DFT results

Ba₃Al₂Ge₄ [C2/m] / r2SCAN meta-GGA / average Ba Bader charge 1.25 e / average Al Bader charge 1.39 e / average Ge Bader charge -1.63 e
manganese(II) tetrafluoroborate [Pnma] / r²SCAN+U / average Mn Bader charge 1.75 e / average B Bader charge 2.53 e / average F Bader charge -0.85 e
C₁₄H₆Ag₂N₂NiO₁₀ [P1̄] / r²SCAN+rVV10 / average Ag Bader charge 0.70 e / average Ni Bader charge 1.39 e / average C Bader charge 0.65 e / average O Bader charge -1.11 e / average N Bader charge -0.74 e / average H Bader charge 0.11 e
Ba₃Pd₂Bi₇ [Cmmm] / r²SCAN+rVV10 / average Ba Bader charge 1.25 e / average Pd Bader charge -0.62 e / average Bi Bader charge -0.36 e
La4SnGeN [Cmcm] / r2SCAN meta-GGA / average La Bader charge 1.45 e / average Sn Bader charge -1.99 e / average Ge Bader charge -2.01 e / average N Bader charge -1.79 e
LiZn₄As₃ [R3̄m] / r2SCAN meta-GGA / average Li Bader charge 0.90 e / average Zn Bader charge 0.58 e / average As Bader charge -1.07 e
Rh₂Si [Pnma] / r2SCAN meta-GGA / average Rh Bader charge -0.50 e / average Si Bader charge 0.99 e
BaBiSe3 [C2/m] / r²SCAN+rVV10 / average Ba Bader charge 1.49 e / average Bi Bader charge 1.11 e / average Se Bader charge -0.87 e
Ni3RuAl4 [P4/mmm] / r2SCAN meta-GGA / average Ni Bader charge -1.69 e / average Ru Bader charge -2.54 e / average Al Bader charge 1.90 e
antiperovskite Ho₃InN / r2SCAN meta-GGA / average Ho Bader charge 1.39 e / average In Bader charge -2.17 e / average N Bader charge -2.01 e
La₁₇Al₄Ge₉N₃₃ [F4̄3m] / r2SCAN meta-GGA / average La Bader charge 1.94 e / average Al Bader charge 2.47 e / average Ge Bader charge 1.97 e / average N Bader charge -1.84 e
C₁₄H₁₃N₃O₇Zn [P1̄] / r²SCAN+rVV10 / average N Bader charge -0.60 e / average H Bader charge 0.22 e / average Zn Bader charge 1.38 e / average C Bader charge 0.31 e / average O Bader charge -0.96 e
Y₃Pt₂Si₃ [Cmcm] / r2SCAN meta-GGA / average Y Bader charge 1.72 e / average Pt Bader charge -1.80 e / average Si Bader charge -0.51 e
Sr₂SnSe₄ [P2₁/m] / r²SCAN+rVV10 / average Sr Bader charge 1.55 e / average Sn Bader charge 1.24 e / average Se Bader charge -1.08 e
β-copper gallium oxide / r2SCAN meta-GGA / average Cu Bader charge 0.69 e / average Ga Bader charge 1.91 e / average O Bader charge -1.30 e
K₃Sr₂AmO₆ [C2/m] / r2SCAN meta-GGA / average K Bader charge 0.81 e / average Sr Bader charge 1.56 e / average Am Bader charge 2.35 e / average O Bader charge -1.32 e